With r2SCAN, we obtain for wurtzite AlSb (space group P63mc) (-1.5% uniaxial strain along [0001]) an energy relative to the unstrained cell of 2.337 meV/atom and a uniaxial stress, positive in tension of -1.674 GPa. Calculations on Sr3Nb2S7 (space group C2/m) (at 0.5 GPa) with PBE yield a density of states within about 0.4 eV of the Fermi level of 0.268 states/eV per atom. Calculations on TiVC2 (space group Pmmm) with r2SCAN yield a volume of 10.0 Å³ per atom. With PBE, we obtain for AlCoCuAg (space group F$\bar{4}$3m) (at 10 GPa) (remark: doubtful) a magnetic moment of 0.09 μB per atom. With PBEsol, we obtain for cubic BiFeO$_3$ (remark: doubtful) a formation energy of -1.12 eV per atom. Calculations on L12 AgCu$_3$ (-2% biaxial strain in the (001) plane) with PBEsol (remark: doubtful) yield a mean Fermi velocity of 8.348 10⁵ m/s. Calculations on SnGeS$_3$Se (space group P1) (+3% biaxial strain in the (001) plane, other dimensions held) with r2SCAN yield a mean distance to the nearest neighbour of 2.286 Å, a shortest distance from Se to its first shell of neighbours of 2.364 Å and a longest distance from Se to its first shell of neighbours of 2.549 Å. Calculations on Ga$_4$Te$_2$SeS (space group P3m1) with LDA (remark: doubtful: the gap is so narrow that the bands may be inverted) yield an electron effective mass of 0.12 electron masses. With PBEsol, we obtain for rhombohedral CuScO$_2$ (at 6 GPa) a static dielectric constant of 12.7. Calculations on Pb2Si3C4Ge (space group P3m1) with rev-vdW-DF2 yield a density of 6.798 g/cm³, a mean distance to the nearest neighbour of 2.077 Å, a lattice constant a of 3.197 Å, a lattice constant c of 17.10 Å and a mean distance from the Pb site to its first shell of neighbours of 2.275 Å. With PBEsol, we obtain for BaPbV2Se6 (space group P-6m2) (at 4 GPa) a magnetic moment of 0.14 μB per atom. Calculations on Sc2Ti2S7 (space group C2/m) with PBEsol yield a density of 2.675 g/cm³, a mean distance to the nearest neighbour of 2.334 Å, a lattice constant a of 7.412 Å, a lattice constant b of 10.96 Å, a lattice constant c of 6.305 Å and a β of the conventional cell of 96.33 °. With PBEsol, we obtain for TaNaN$_2$ (space group R$\bar{3}$m) a lowest optical phonon at the zone centre (negative if imaginary) of 62.62 cm⁻¹, a mean electronic relative permittivity of 8.992 and a long-wavelength refractive index (mean over directions) of 2.999. Calculations on HgCdSeTe (space group P3m1) with PBE yield a volume of 33.3 Å³ per atom. With PBEsol, we obtain for Zr$_2$CN (space group R$\bar{3}$m) a density of 7.037 g/cm³, a mean distance to the nearest neighbour of 2.305 Å, a lattice constant a of 3.264 Å, a lattice constant c of 15.99 Å and a shortest distance from Zr to another atom of 2.303 Å. With LDA, we obtain for AgF (space group Fm$\bar{3}$m) (on the lattice of NaF) (remark: doubtful) a density of states within about 0.2 eV of the Fermi level of 0.277 states/eV per atom. With MACE-MPA-0 (machine-learned potential), we obtain for Ni$_2$Co$_2$Nb$_3$Si$_5$ (space group Pmm2) (remark: without LO-TO splitting) a highest zone-center phonon of 307 cm⁻¹. Calculations on ScCdInO4 (space group R3m) (at 7.5 GPa) with PBEsol yield a lowest optical phonon at the zone centre (negative if imaginary) of 48.93 cm⁻¹, a mean electronic relative permittivity of 4.873 and a long-wavelength refractive index (mean over directions) of 2.207. Calculations on ordered GaSe$_{0.5}$S$_{0.5}$ (space group P$\bar{6}$m2) with LDA (VWN) yield a theoretical band gap of 0.86 eV. With r2SCAN, we obtain for ZrTiN2 (space group R-3m) (-3.6% biaxial strain in the (0001) plane) a density of states within about 0.2 eV of the Fermi level of 0.354 states/eV per atom. Calculations on SnGe$_4$Se$_3$Te$_2$ (space group R3m) with r2SCANh (remark: doubtful) yield a theoretical smallest direct gap of 0.645 eV. Calculations on Pt$_4$YLaSi$_4$ (space group Cmmm) (+1% uniaxial strain along [100]) with optB88-vdW yield a density of states within about 0.2 eV of the Fermi level of 0.355 states/eV per atom. With PBEsol, we obtain for PdCdO$_2$ (space group Pmna) a theoretical smallest direct gap of 0.860 eV. With rSCAN, we obtain for ordered Sn$_{0.2}$Si$_{0.8}$C (space group P3m1) (remark: doubtful: it includes the strain energy of another functional's geometry) a formation energy of 0.00 eV per atom.